DFT results

We ran optB88-vdW//rev-vdW-DF2 on adsorbed CH₂CH on Co(0001) (remark: the same calculation in rev-vdW-DF2 missed its lab check) and found that its formation energy (against CH4(g) and H2(g)) is 1.85 eV. When CH₂C(CH₂)NCCHN adsorbed on Ni-terminated δ-Ni₂Si(100) (axes b < a < c) is calculated with r2SCAN+rVV10//rev-vdW-DF2 (remark: the same calculation in rev-vdW-DF2 missed its lab check), the formation energy (against CH4(g), NH3(g) and H2(g)) is 7.29 eV. We ran RPBE//rev-vdW-DF2 on adsorbed CH₃CH₂CH₂CH₂ on Rh(211) (remark: the same calculation in rev-vdW-DF2 missed its lab check) and found that its formation energy (against CH4(g) and H2(g)) is 3.05 eV. We ran r2SCAN+rVV10//rev-vdW-DF2 on TiI/C54-TiSi₂(111) (Si-terminated, Si precoverage 8.8 nm⁻²) (slab area 1.36 × 10⁻¹⁴ cm² per cell) (remark: the same calculation in rev-vdW-DF2 missed its lab check on clean surfaces) and found that its formation energy (against Ti(s), HI(g) and H2(g)) is -2.75 eV and its change in adsorption energy from the clean surface (positive if weaker) is -0.17 eV. When Ru(Me-amd)2 adsorbed on Ru(0001) (Me-amd: N,N'-dimethylacetamidinate) is calculated with RPBE//rev-vdW-DF2 (remark: the same calculation in rev-vdW-DF2 missed its lab check), the formation energy (against Ru(s), CH4(g), NH3(g) and H2(g)) is 11.73 eV. When Mo(110) slab carrying adsorbed Mo(cyclo[C(CH₂CH₂)CHCHCHCH]) is calculated with RPBE//rev-vdW-DF2 (remark: the same calculation in rev-vdW-DF2 missed its lab check), the formation energy (against Mo(s), CH4(g) and H2(g)) is 8.68 eV. We ran rev-vdW-DF2 on SiI₃ on Co/Si-terminated CoSi(100) in the presence of preadsorbed oxygen (7.7 × 10¹⁴ atoms/cm²) (slab area 1.17 × 10⁻¹⁴ cm² per cell) (remark: this method missed its lab check on clean surfaces; the surface itself rearranges; the layer rearranges into a lower form than its reference; the layer has a lower arrangement that the search missed) and found that its formation energy (against HI(g), SiH4(g) and H2(g)) is -4.33 eV. We ran RPBE//rev-vdW-DF2 on atomic H adsorbed on Ni/Si-terminated NiSi(111) precovered with 1.9 acac per nm² (1.54 nm² cell, acac: acetylacetonate) (remark: the same calculation in rev-vdW-DF2 missed its lab check on clean surfaces) and found that its formation energy (against H2(g)) is -0.50 eV. We ran HISS on H interstitial near the amorphous Al₂O₃/amorphous InGaZn₄O₇ interface (depth 1.1 Å in a-Al₂O₃ from interface 1, 1 O bonds at charge +1, 1 Ga + 1 Zn bonds at charge -1, Fermi level at the a-InGaZn₄O₇ valence-band maximum, referenced to H₂ molecules) (remark: one site in one model; its depth differs with its charge; not checked against measurements) and found that its formation energy (charge -1) is 4.70 eV. We ran r2SCAN+rVV10//rev-vdW-DF2 on AlClI₃* on Al/Sc-terminated Al₃Sc(111) (remark: the same calculation in rev-vdW-DF2 missed its lab check; some starts fell apart, so it may be short-lived) and found that its formation energy (against Al(s), HCl(g), HI(g) and H2(g)) is -6.42 eV. We ran rev-vdW-DF2 on SiH₃SiH₂SiH₂* on Si-terminated Mo₃Si(110) (remark: this method missed its lab check; an adsorbate has partly split) and found that its formation energy (against SiH4(g) and H2(g)) is -1.97 eV. We ran optB88-vdW//rev-vdW-DF2 on adsorbed CCCC on Ir(111) (remark: the same calculation in rev-vdW-DF2 missed its lab check) and found that its formation energy (against CH4(g) and H2(g)) is 7.46 eV. When NiCp adsorbed on Al/Ni-terminated NiAl(110) is calculated with rev-vdW-DF2 (remark: this method missed its lab check), the formation energy (against Ni(s), CH4(g) and H2(g)) is 4.96 eV. When C₂H₅* on Al-terminated RuAl(100) is calculated with r2SCAN+rVV10//rev-vdW-DF2 (remark: the same calculation in rev-vdW-DF2 missed its lab check), the formation energy (against CH4(g) and H2(g)) is 0.96 eV. When cyclo[CCHCHCHCH] adsorbed on Si-terminated TiSi(210) (axes b < c < a) is calculated with RPBE//rev-vdW-DF2 (remark: the same calculation in rev-vdW-DF2 missed its lab check), the formation energy (against CH4(g) and H2(g)) is 6.47 eV. When adsorbed (CH₃)₃CNH on the Mo–Si-terminated t-MoSi₂(110) surface (t = tetragonal) is calculated with optB88-vdW//rev-vdW-DF2 (remark: the same calculation in rev-vdW-DF2 missed its lab check), the formation energy (against CH4(g), NH3(g) and H2(g)) is 1.57 eV. We ran DD-PBE0 on chlorine interstitial defect in a-In-Zn-O, In/Zn = 2/1 (at a site where it rests at charge -1 as a chloride ion, with Cl bonded to In at 2.60 Å, In at 2.81 Å, In at 2.86 Å, In at 2.86 Å, Fermi level at the conduction band minimum, against ½Cl2) (remark: a learned potential made the glass; not checked against measurements; one site in one model) and found that its formation energy (charge -1) is -0.99 eV. We ran HISS on N on O's site in amorphous InGaZnO4 of low density (5.53 g/cm³) (at an O site originally bonded to Zn at 1.84 Å, Zn at 1.87 Å, In at 2.11 Å, Fermi level at the conduction band minimum, against ½N2 and ½O2) (remark: a learned potential made the glass; not checked against measurements, and a related check on crystals missed; a single hole may be bound too weakly; one site in one model; may include the glass's own relaxation) and found that its formation energy (charge 0) is 4.45 eV. When O-site F in amorphous Ga-Zn mixed oxide ([Ga]:[Zn] = 5:1) (for E_F at the conduction band minimum and ½F₂ and ½O₂ reservoirs, at the oxygen site formerly bound to gallium at 1.87, 1.93 and 1.95 Å) is calculated with HISS (remark: a learned potential made the glass; not checked against measurements; one site in one model; includes a lasting rearrangement of the glass), the formation energy (charge +1) is 0.42 eV. We ran HISS on interstitial O near the interfaces of the HfO₂/SiO₂/Si(001) structure (1.1 Å into the amorphous SiO2 from interface 1, the upper (001) face of Si against SiO2, bonded to 2 Si at charge 0, bonded to 2 Si at charge -2, Fermi level at the VBM of Si, against O2 molecules) (remark: one site in one model; the defect moves or rebonds away from this site; not converged with the cell's size; its depth differs with its charge; not checked against measurements) and found that its formation energy (charge -2) is -1.58 eV. We ran HSE06 on an O vacancy near the interface of amorphous Al2O3 on amorphous SiO2 (1.2 Å into the amorphous Al2O3 from interface 2, at a site bonded to 2 Al, Fermi level at the VBM of amorphous Al2O3, against O2 molecules) (remark: one site in one model; not checked against measurements) and found that its formation energy (charge +1) is 3.39 eV and its formation energy (charge 0) is 5.67 eV. We ran r2SCAN+rVV10//rev-vdW-DF2 on Me-amd adsorbed on Ru/Si-terminated CsCl-type RuSi(110) (Me-amd: N,N'-dimethylacetamidinate) (remark: the same calculation in rev-vdW-DF2 missed its lab check) and found that its formation energy (against CH4(g), NH3(g) and H2(g)) is 3.63 eV. When a neutral Ta vacancy in TaC in Fm-3m is calculated with RPBE on r2SCAN geometries (remark: not checked against measurements), the formation energy (against bulk Ta) is 3.37 eV. When WF adsorbed on Si-terminated tetragonal WSi2(112) is calculated with optB88-vdW//rev-vdW-DF2 (remark: the same calculation in rev-vdW-DF2 missed its lab check), the formation energy (against W(s), HF(g) and H2(g)) is -0.88 eV.